Relaxed structures from a DFT study of interstitial Cu at the Ga core of the 30° Shockley partial in GaP (F-43m)

They can include metastable forms and reference structures, such as a clean host or a free molecule. Learned potentials proposed many of the starting structures, and made any amorphous part.

The defect in the dipole's cell (CuGa288P288, net moment 1 μB), relaxed in r2SCAN:
577
Lattice="20.6184 -18.908 0.9328 19.5518 18.908 -0.8187 0 0 15.4207" pbc="T T T"
P 12.018 9.04 -0.346
Ga 27.622 9.846 -0.272
P 16.533 5.893 -0.177
Ga 25.438 6.68 -0.195
P 18.742 9.033 -0.156
P 25.413 9.035 -0.197
Ga 14.264 9.813 -0.224
P 14.293 12.183 -0.198
Ga 16.587 3.533 -0.114
Ga 23.281 3.534 -0.094
P 23.223 5.891 -0.144
Ga 18.763 6.673 -0.145
Ga 20.97 9.819 -0.149
P 20.977 12.179 -0.114
Ga 16.537 12.967 -0.124
Ga 23.2 12.97 -0.14
P 23.233 15.328 -0.066
Ga 14.575 0.381 0.048
Ga 21.175 0.386 0.042
P 16.599 15.33 -0.039
Ga 18.844 16.133 -0.014
P 12.406 -0.422 0.098
Ga 25.806 -2.745 0.215
Ga 12.457 -2.781 0.266
P 30.388 -3.459 0.356
Ga 10.313 -6.011 0.456
Ga 30.425 -5.893 0.487
P 10.31 -3.7 0.46
P 8.072 -6.725 0.578
Ga 5.894 -2.764 0.702
Ga 32.85 -2.767 0.82
P 5.974 -0.396 0.863
Ga 3.811 0.407 0.931
Cu 30.883 -1.25 0.969
P 39.638 -0.406 1.066
Ga 37.441 0.402 1.122
P 32.953 -0.351 1.218
P 4.066 2.766 1.16
Ga 6.338 3.528 1.229
P 6.388 5.898 1.322
Ga 33.181 3.616 1.438
P 33.207 5.96 1.476
Ga 8.643 6.65 1.495
P 10.975 2.688 1.622
P 30.954 2.937 1.603
Ga 28.757 6.74 1.611
P 28.744 9.082 1.633
Ga 10.895 9.842 1.558
Ga 13.199 3.517 1.726
P 13.16 5.885 1.655
P 26.56 5.905 1.725
Ga 15.397 6.669 1.735
P 15.388 9.034 1.717
Ga 24.3 9.816 1.739
P 17.72 2.745 1.835
P 24.404 2.75 1.838
Ga 19.942 3.529 1.847
Ga 26.608 3.546 1.776
P 19.883 5.888 1.791
Ga 22.105 6.673 1.783
P 22.08 9.03 1.775
Ga 17.624 9.817 1.769
P 17.642 12.18 1.805
P 24.296 12.169 1.772
Ga 19.875 12.97 1.823
P 9.149 -0.591 1.859
P 28.867 -0.403 1.867
Ga 24.528 0.394 1.934
P 19.926 15.331 1.906
Ga 22.157 16.134 1.886
P 15.641 -0.4 2.019
P 22.322 -0.404 1.97
Ga 11.241 0.35 1.994
Ga 17.849 0.389 1.981
P 18.012 -16.139 2.123
Ga 20.24 -15.344 2.092
P 20.229 -3.544 2.103
Ga 15.763 -2.757 2.126
Ga 22.449 -2.76 2.107
P 20.298 -12.984 2.166
Ga 15.871 -12.174 2.221
Ga 22.532 -12.201 2.177
P 15.87 -9.821 2.243
P 22.549 -9.838 2.203
Ga 24.785 -9.062 2.247
Ga 18.09 -9.041 2.202
P 18.067 -6.684 2.184
P 24.772 -6.698 2.218
Ga 20.288 -5.902 2.17
P 13.559 -3.552 2.205
P 26.928 -3.556 2.194
Ga 13.607 -5.909 2.257
Ga 27.006 -5.919 2.291
Ga 29.148 -2.792 2.276
P 29.28 -9.87 2.39
Ga 11.419 -9.064 2.369
P 11.402 -6.719 2.394
Ga 9.179 -2.848 2.36
Ga 30.925 0.754 2.375
P 31.541 -6.676 2.456
Ga 6.958 -5.951 2.521
P 6.971 -3.61 2.584
Ga 33.8 -5.939 2.659
P 33.867 -3.573 2.77
Ga 36.128 -2.776 2.836
Ga 7.242 0.376 2.769
P 2.74 -0.405 2.861
Ga 0.546 0.402 2.917
P 36.323 -0.413 3.029
Ga 34.144 0.397 3.184
P 7.484 2.72 3.162
P 34.249 2.774 3.336
Ga 32.102 6.731 3.425
Ga 9.767 3.437 3.472
P 9.773 5.833 3.458
P 29.859 6.038 3.545
P 12.017 9.037 3.513
Ga 29.884 3.725 3.56
Ga 12.01 6.654 3.558
Ga 14.261 9.815 3.634
Ga 27.633 9.839 3.581
P 14.348 2.735 3.695
P 27.734 2.763 3.695
Ga 16.581 3.524 3.744
P 16.527 5.886 3.679
P 23.229 5.892 3.708
Ga 18.759 6.669 3.711
Ga 25.444 6.686 3.658
P 18.741 9.031 3.699
P 25.417 9.04 3.656
Ga 20.97 9.818 3.706
P 14.286 12.184 3.668
P 20.98 12.179 3.741
Ga 16.529 12.966 3.736
Ga 23.206 12.971 3.715
P 21.073 2.744 3.782
Ga 23.284 3.534 3.76
P 16.586 15.33 3.83
P 23.251 15.333 3.79
Ga 18.826 16.131 3.847
P 19 -0.402 3.901
P 25.616 -0.405 3.894
Ga 14.479 0.382 3.928
Ga 21.203 0.388 3.886
Ga 27.809 0.388 3.864
P 21.335 -16.138 4.014
Ga 23.578 -15.345 4.025
P 16.897 -3.548 4.048
Ga 19.107 -2.759 4.02
P 12.251 -0.418 4.021
Ga 16.915 -15.34 4.069
P 16.965 -12.979 4.134
P 23.643 -12.983 4.108
Ga 19.19 -12.193 4.101
P 19.201 -9.832 4.127
Ga 21.429 -9.05 4.126
P 21.411 -6.689 4.106
Ga 16.951 -5.904 4.112
Ga 23.64 -5.912 4.132
P 23.58 -3.551 4.059
Ga 12.436 -2.77 4.132
Ga 25.802 -2.757 4.101
Ga 25.888 -12.208 4.171
P 25.915 -9.838 4.188
Ga 14.76 -9.044 4.182
P 14.737 -6.692 4.168
P 28.167 -6.676 4.244
P 30.432 -3.464 4.248
P 12.548 -9.839 4.265
Ga 28.159 -9.058 4.293
Ga 10.271 -5.912 4.325
Ga 30.408 -5.856 4.345
P 10.231 -3.542 4.342
P 8.065 -6.721 4.432
Ga 5.929 -2.788 4.551
Ga 32.723 -2.74 4.676
P 6.118 -0.42 4.698
Ga 3.905 0.398 4.779
Ga 31.003 0.642 4.832
P 39.58 -0.407 4.932
Ga 37.384 0.402 5.002
P 4.081 2.763 5.011
P 33.046 -0.417 5.095
Ga 6.343 3.535 5.074
P 6.39 5.902 5.173
Ga 33.191 3.626 5.29
P 33.211 5.966 5.336
Ga 8.643 6.655 5.347
P 30.987 2.899 5.443
Ga 10.893 9.85 5.414
P 10.938 2.667 5.495
P 13.149 5.869 5.514
Ga 28.751 6.747 5.498
P 28.743 9.085 5.5
Ga 13.187 3.496 5.589
Ga 26.602 3.549 5.615
P 19.886 5.888 5.644
P 26.556 5.907 5.579
Ga 15.39 6.66 5.591
Ga 22.108 6.671 5.636
P 15.384 9.026 5.571
P 22.08 9.028 5.629
Ga 17.621 9.811 5.623
Ga 24.3 9.81 5.594
P 24.292 12.164 5.63
P 29.059 -0.352 5.75
P 17.729 2.745 5.686
P 24.399 2.748 5.692
Ga 19.948 3.53 5.699
P 17.641 12.174 5.658
Ga 19.873 12.967 5.676
Ga 22.151 16.135 5.733
P 15.683 -0.408 5.824
P 22.305 -0.406 5.835
Ga 17.88 0.389 5.808
Ga 24.504 0.391 5.811
P 19.924 15.328 5.754
P 17.999 -16.139 5.983
Ga 20.229 -15.341 5.95
P 20.294 -12.98 6.022
Ga 22.527 -12.193 6.033
P 18.067 -6.685 6.043
Ga 20.288 -5.904 6.028
P 13.58 -3.57 6.035
P 20.227 -3.546 5.962
Ga 15.78 -2.765 5.967
Ga 22.445 -2.762 5.966
Ga 11.171 0.35 6.011
Ga 15.874 -12.173 6.077
P 15.872 -9.821 6.102
P 22.55 -9.83 6.058
Ga 24.788 -9.051 6.104
Ga 18.092 -9.042 6.06
P 24.783 -6.684 6.075
Ga 13.62 -5.925 6.1
Ga 27.019 -5.892 6.145
P 26.989 -3.523 6.051
Ga 29.227 -2.696 6.1
P 29.28 -9.869 6.245
Ga 11.424 -9.082 6.199
P 11.416 -6.742 6.197
P 31.532 -6.674 6.305
Ga 6.956 -5.969 6.383
Ga 9.164 -2.893 6.371
Ga 33.782 -5.917 6.518
P 6.952 -3.625 6.465
P 33.825 -3.55 6.614
Ga 36.091 -2.767 6.695
P 2.738 -0.401 6.673
Ga 0.546 0.405 6.738
Ga 7.071 0.401 6.71
P 36.268 -0.402 6.924
P 7.458 2.734 7.022
P 9.153 -0.6 7.056
Ga 34.067 0.427 7.065
P 34.238 2.79 7.199
Ga 9.757 3.454 7.343
P 9.765 5.842 7.314
Ga 32.092 6.729 7.284
Ga 29.885 3.61 7.401
P 29.872 5.961 7.393
Ga 12.008 6.657 7.414
P 12.015 9.039 7.366
Ga 27.622 9.836 7.44
P 14.373 2.738 7.547
P 27.706 2.778 7.545
P 16.534 5.892 7.532
Ga 25.439 6.676 7.516
P 25.413 9.031 7.512
Ga 14.26 9.817 7.486
P 14.286 12.185 7.513
Ga 27.863 0.428 7.636
P 21.071 2.743 7.639
Ga 16.596 3.534 7.594
Ga 23.284 3.533 7.617
P 23.223 5.89 7.565
Ga 18.764 6.672 7.565
P 18.742 9.031 7.554
Ga 20.969 9.815 7.561
P 20.973 12.175 7.596
Ga 16.53 12.966 7.586
Ga 23.195 12.961 7.571
P 23.215 15.319 7.644
P 25.658 -0.394 7.728
Ga 21.185 0.386 7.748
P 16.589 15.328 7.67
Ga 18.832 16.132 7.697
P 12.47 -0.447 7.821
P 18.978 -0.401 7.764
Ga 14.626 0.391 7.75
P 21.337 -16.138 7.863
Ga 16.908 -15.339 7.931
Ga 23.579 -15.343 7.874
P 16.889 -3.547 7.907
P 23.591 -3.544 7.91
Ga 19.1 -2.758 7.877
Ga 25.818 -2.748 7.939
P 16.963 -12.978 7.993
P 23.643 -12.981 7.958
Ga 19.188 -12.192 7.959
Ga 25.889 -12.21 8.026
P 19.203 -9.831 7.984
P 25.915 -9.839 8.044
Ga 14.752 -9.048 8.039
Ga 21.43 -9.048 7.983
P 14.73 -6.694 8.028
P 21.415 -6.687 7.962
Ga 16.946 -5.904 7.97
Ga 23.644 -5.905 7.986
Ga 12.495 -2.812 7.978
P 12.533 -9.831 8.124
Ga 28.158 -9.055 8.146
P 28.166 -6.673 8.098
P 30.426 -3.455 8.102
Ga 10.321 -6.06 8.161
Ga 30.405 -5.844 8.193
P 10.348 -3.747 8.164
P 8.072 -6.735 8.287
Ga 5.871 -2.79 8.409
Ga 32.695 -2.704 8.537
P 5.906 -0.414 8.562
Ga 3.759 0.422 8.65
P 39.626 -0.407 8.777
Ga 37.432 0.399 8.832
P 32.866 -0.357 8.942
P 4.06 2.772 8.872
Ga 6.335 3.535 8.943
P 6.385 5.901 9.034
Ga 33.166 3.609 9.158
P 33.203 5.955 9.193
Ga 8.64 6.657 9.207
P 9.217 -0.606 9.33
P 10.987 2.694 9.327
P 30.954 2.89 9.326
Ga 28.756 6.739 9.328
P 28.744 9.08 9.347
Ga 10.893 9.852 9.267
Ga 13.214 3.523 9.437
P 13.163 5.888 9.365
P 26.558 5.906 9.436
Ga 15.401 6.671 9.445
P 15.389 9.035 9.424
Ga 24.303 9.816 9.449
P 17.727 2.746 9.544
P 24.402 2.749 9.548
Ga 26.608 3.547 9.488
P 19.886 5.889 9.5
Ga 22.108 6.674 9.493
P 22.082 9.031 9.485
Ga 17.624 9.817 9.479
P 17.641 12.179 9.513
P 24.299 12.171 9.48
Ga 19.873 12.968 9.534
P 28.886 -0.39 9.595
Ga 24.526 0.392 9.645
Ga 19.947 3.531 9.555
P 19.92 15.329 9.613
Ga 22.148 16.131 9.598
P 15.67 -0.403 9.722
P 22.32 -0.404 9.681
Ga 11.314 0.366 9.677
Ga 17.871 0.391 9.688
P 18.009 -16.141 9.835
Ga 20.234 -15.342 9.804
P 20.229 -3.545 9.814
Ga 15.78 -2.761 9.834
Ga 22.448 -2.76 9.815
P 20.296 -12.982 9.878
Ga 15.866 -12.178 9.934
Ga 22.529 -12.197 9.89
P 22.549 -9.834 9.914
Ga 18.09 -9.043 9.914
P 18.067 -6.686 9.897
P 24.775 -6.691 9.93
Ga 20.289 -5.903 9.881
P 13.581 -3.568 9.918
P 26.967 -3.538 9.905
Ga 29.195 -2.711 9.943
Ga 30.938 0.631 9.947
P 15.869 -9.825 9.957
Ga 24.785 -9.055 9.959
Ga 13.618 -5.923 9.966
Ga 27.009 -5.901 9.997
Ga 9.2 -2.895 10.02
P 29.279 -9.867 10.1
Ga 11.424 -9.079 10.08
P 11.414 -6.738 10.101
P 31.534 -6.671 10.153
Ga 6.963 -5.954 10.23
P 6.978 -3.605 10.284
Ga 33.786 -5.917 10.361
P 33.839 -3.552 10.445
Ga 7.216 0.379 10.372
Ga 36.107 -2.777 10.539
P 2.718 -0.408 10.573
Ga 0.53 0.405 10.627
P 36.335 -0.419 10.743
Ga 34.147 0.365 10.836
P 7.506 2.705 10.856
P 34.249 2.754 11.041
Ga 32.097 6.729 11.139
Ga 9.789 3.444 11.188
P 9.775 5.837 11.163
P 12.018 9.041 11.219
Ga 29.884 3.704 11.261
P 29.858 6.025 11.254
Ga 12.014 6.658 11.268
Ga 14.262 9.818 11.34
Ga 27.633 9.844 11.292
P 14.358 2.742 11.405
P 27.725 2.763 11.407
P 16.532 5.89 11.388
P 23.228 5.893 11.419
Ga 18.762 6.672 11.421
Ga 25.443 6.689 11.368
P 18.744 9.033 11.409
P 25.418 9.044 11.367
Ga 20.972 9.82 11.416
P 14.287 12.187 11.363
P 20.984 12.181 11.45
Ga 16.53 12.966 11.443
Ga 23.21 12.973 11.425
Ga 27.792 0.384 11.53
P 21.072 2.745 11.494
Ga 16.589 3.529 11.453
Ga 23.282 3.535 11.469
P 16.588 15.328 11.528
P 23.258 15.335 11.494
P 18.998 -0.401 11.618
P 25.601 -0.403 11.61
Ga 14.503 0.388 11.616
Ga 21.201 0.388 11.598
Ga 18.828 16.131 11.555
P 21.333 -16.137 11.724
Ga 23.576 -15.342 11.739
Ga 19.107 -2.758 11.732
P 12.287 -0.42 11.685
Ga 16.906 -15.345 11.779
P 16.963 -12.982 11.846
P 23.642 -12.98 11.819
Ga 19.186 -12.194 11.813
P 19.199 -9.833 11.839
Ga 21.427 -9.05 11.838
P 21.409 -6.69 11.818
Ga 16.951 -5.904 11.825
Ga 23.639 -5.91 11.842
P 23.575 -3.551 11.765
P 16.897 -3.547 11.764
Ga 12.445 -2.776 11.83
Ga 25.796 -2.754 11.789
Ga 25.888 -12.206 11.885
P 25.916 -9.836 11.899
Ga 14.759 -9.046 11.895
P 14.737 -6.694 11.885
P 28.169 -6.671 11.95
P 30.434 -3.448 11.942
P 12.546 -9.839 11.983
Ga 28.16 -9.054 12.002
Ga 10.276 -5.914 12.015
Ga 30.407 -5.839 12.038
P 10.24 -3.545 12.014
P 8.068 -6.715 12.143
Ga 5.937 -2.78 12.259
Ga 32.721 -2.731 12.367
P 6.148 -0.414 12.356
Ga 31.004 0.629 12.429
Ga 3.924 0.395 12.462
P 39.588 -0.408 12.648
Ga 37.396 0.401 12.707
P 4.089 2.759 12.716
P 33.051 -0.415 12.779
Ga 6.356 3.518 12.785
P 6.397 5.891 12.877
Ga 33.186 3.616 12.987
P 33.209 5.959 13.045
P 30.989 2.871 13.137
Ga 8.647 6.652 13.058
Ga 10.896 9.848 13.121
P 10.96 2.688 13.192
P 13.157 5.88 13.223
Ga 28.752 6.749 13.202
P 28.742 9.088 13.21
Ga 13.197 3.51 13.299
Ga 26.597 3.554 13.317
P 26.554 5.912 13.29
Ga 15.396 6.667 13.301
Ga 22.108 6.673 13.347
P 15.388 9.033 13.278
P 22.081 9.03 13.34
Ga 17.625 9.815 13.334
Ga 24.301 9.815 13.306
P 24.296 12.169 13.34
P 29.057 -0.342 13.438
P 17.727 2.747 13.399
P 24.394 2.751 13.403
Ga 19.946 3.53 13.411
P 19.886 5.889 13.355
P 17.645 12.178 13.366
Ga 19.878 12.97 13.386
Ga 22.164 16.137 13.442
P 15.663 -0.402 13.541
P 22.295 -0.406 13.55
Ga 17.865 0.39 13.522
Ga 24.492 0.393 13.518
P 19.933 15.332 13.462
Ga 11.151 0.355 13.616
P 18.002 -16.14 13.691
Ga 20.23 -15.342 13.662
P 20.295 -12.981 13.733
Ga 22.528 -12.193 13.746
Ga 20.285 -5.904 13.739
P 20.224 -3.546 13.675
P 26.964 -3.527 13.747
Ga 15.768 -2.759 13.678
Ga 22.442 -2.762 13.674
Ga 15.871 -12.174 13.787
P 15.869 -9.821 13.815
P 22.551 -9.831 13.769
Ga 24.788 -9.052 13.814
Ga 18.089 -9.041 13.771
P 18.064 -6.684 13.756
P 24.782 -6.686 13.785
Ga 13.612 -5.913 13.811
Ga 27.018 -5.894 13.847
P 13.566 -3.558 13.753
Ga 29.183 -2.686 13.758
Ga 11.419 -9.065 13.911
P 11.405 -6.721 13.91
P 29.282 -9.87 13.953
P 31.538 -6.67 14.001
Ga 9.171 -2.849 14.031
Ga 6.958 -5.952 14.095
Ga 33.795 -5.935 14.221
P 6.964 -3.611 14.17
P 33.854 -3.567 14.286
Ga 36.117 -2.768 14.398
P 2.769 -0.401 14.375
Ga 0.57 0.403 14.446
Ga 7.137 0.386 14.386
P 9.216 -0.581 14.497
P 36.289 -0.405 14.629
Ga 34.094 0.427 14.714
P 7.471 2.727 14.731
P 34.243 2.788 14.899
Ga 9.764 3.443 15.049
P 9.77 5.837 15.022
Ga 32.091 6.734 14.989
Ga 29.88 3.606 15.077
P 29.873 5.959 15.097
Ga 12.009 6.657 15.123
P 27.702 2.783 15.249
Ga 27.849 0.437 15.307
P 14.366 2.737 15.26
P 25.652 -0.392 15.435
P 21.068 2.743 15.352
P 18.965 -0.4 15.479
P 21.344 -16.139 15.571
Ga 16.912 -15.339 15.637
Ga 23.588 -15.348 15.584
P 16.879 -3.542 15.619
P 23.585 -3.546 15.619
Ga 19.093 -2.757 15.589
P 16.965 -12.978 15.701
P 23.648 -12.985 15.666
Ga 19.189 -12.193 15.669
Ga 25.896 -12.216 15.732
P 19.203 -9.832 15.694
Ga 14.748 -9.041 15.75
Ga 21.43 -9.049 15.693
P 14.721 -6.686 15.74
P 21.414 -6.688 15.672
Ga 16.939 -5.899 15.681
Ga 23.643 -5.908 15.695
P 12.528 -9.822 15.834
P 25.919 -9.842 15.751
P 28.169 -6.669 15.807
Ga 28.162 -9.059 15.855
